{"compound": "GaZnMg(010)", "space_group": "No. 12", "system": "8.5 Å film", "method": "DFT (LDA)", "work function φ [eV]": 4.47}
{"compound": "UPdSn", "space_group": "P63/mmc", "system": "neutral U vacancy, 36-atom cell", "method": "DFT (LDA)", "density of states N(E) averaged over approximately E_F ± 0.4 eV [states/eV per atom]": 1.632, "spin polarisation near the Fermi level [%]": 42.02, "M_tot per cell [μ_B]": 26.26, "maximum site-projected spin moment [μ_B]": 2.081}
{"compound": "InCu2Hf(110)", "space_group": "No. 225", "system": "8.9 Å film", "method": "DFT-PBEsol", "density of states N(E) averaged over approximately E_F ± 0.2 eV [states/eV per atom]": 0.465}
{"compound": "alpha-MoB2", "space_group": "No. 191", "system": "substitutional selenium impurity at the boron site, 12.5% Se", "method": "DFT-HSE06", "density of states N(E) averaged over approximately E_F ± 0.4 eV [states/eV per atom]": 0.208}
{"compound": "HfNiSi", "space_group": "R-3m", "system": "(10-11) surface, 3.5 Å film", "method": "r²SCAN+rVV10", "work function φ [eV]": 3.73}
{"compound": "Al2HfMg", "space_group": "No. 123", "system": "substitutional silver impurity at the magnesium site, 1 in 8", "method": "DFT-PBEsol", "density of states N(E) averaged over approximately E_F ± 0.4 eV [states/eV per atom]": 0.322}
{"compound": "MnFeGe", "space_group": "Pnma", "method": "DFT-r2SCAN", "density of states N(E) averaged over approximately E_F ± 0.4 eV [states/eV per atom]": 0.364, "spin polarisation near the Fermi level [%]": -22.36, "maximum site-projected spin moment [μ_B]": 3.281}
{"compound": "YK2SbS4", "space_group": "No. 10", "system": "neutral copper in an interstitial position, 32-atom cell", "method": "DFT (LDA)", "remark": "doubtful", "M_tot per cell [μ_B]": 0.000, "maximum site-projected spin moment [μ_B]": 0.000}
{"compound": "Sn2VBaF8(110)", "space_group": "No. 2", "system": "10.4 Å film", "method": "DFT-HSE06", "remark": "doubtful: the run may have ended in a false, metastable or unconverged electronic or spin state", "work function φ [eV]": 3.54}
{"compound": "TiCu9", "space_group": "C2/m", "method": "EAM (force field)", "atomic volume [Å^3/atom]": 12.4}
{"compound": "AlZrMg14", "space_group": "No. 38", "system": "substitutional silver impurity at the magnesium site (site 5 of 7), 1 in 28", "method": "SevenNet-l3i5 (machine-learned potential)", "substitution energy E_sub [eV]": -0.34}
{"compound": "SnZnRhIr", "system": "(110) thin film, about 9 Å thick", "method": "DFT-PBEsol", "work function φ [eV]": 4.92}